We ran r²SCAN-D4//ωB97X-D3(BJ) on the reaction SeH(NCO)(g) + e⁻ → Se(NCO)⁺(g) + H(g) + 2e⁻ (remark: not checked against measurements) and found that its thermochemical threshold energy at 0 K is 11.87 eV. We ran ωB97M-V/SMD//B3LYP-D4 on the second transition state in the aqueous cleavage of the Si-O bond of Si(NHSiH3)(OSiH3)(OH)-OSiH3 (a cluster model of silicon oxynitride) by HF2⁻ (3 further explicit waters, etchant at 1 mol/L, associative path; at this point: H transfer) (remark: the vibrations don't confirm a saddle) and found that its Si-O Wiberg bond order (bond to the leaving group) is 0.42, its intrinsic atomic orbital charge on the central Si is 1.85 e and its intrinsic atomic orbital charge on the leaving O is -0.91 e. We ran PBEsol ΔSCF on r²SCAN+rVV10 geometries on an O atom (in C5H8O2; bonded to H and C; donating an H bond to O) of reacted acetylacetone (enol) (turned into C6H11O2 (with CH3 from the slab, on Si)) on (101) surface of α-cristobalite SiO2 bearing 2.4 trimethylsiloxy and 2.4 OH groups per square nanometer (θ = 0.61 nm⁻²) (remark: its lab check passed, but had no case like this; one of several forms of this termination; other products may be lower) and found that its core-level O 1s binding energy (from the vacuum level of the adsorbate-free surface, calibrated to one measured line) is 537.19 eV and its core-level O 1s binding-energy shift (relative to the substrate's own line) is -0.03 eV. We ran HSE06 (partly with r²SCAN force constants) + T-matrix and Boltzmann transport on a Mo-for-In substitution in bixbyite indium sesquioxide (In site with C2 symmetry, charge state +3, free-carrier scattering neglected, defect concentration 1 × 10²⁰ cm⁻³) (remark: the same calculation in r2SCAN missed its lab check on dopants that give free carriers) and found that its mean phonon-defect scattering rate from the mass change alone (0.5 THz) is 0.00040 ns⁻¹, its mean phonon-defect scattering rate from the mass change alone (1 THz) is 0.0063 ns⁻¹, its mean phonon-defect scattering rate from the mass change alone (1.5 THz) is 0.033 ns⁻¹, its mean phonon-defect scattering rate from the mass change alone (2 THz) is 0.12 ns⁻¹, its mean phonon-defect scattering rate from the mass change alone (3 THz) is 0.83 ns⁻¹ and its mean phonon-defect scattering rate from the mass change alone (4 THz) is 3.4 ns⁻¹.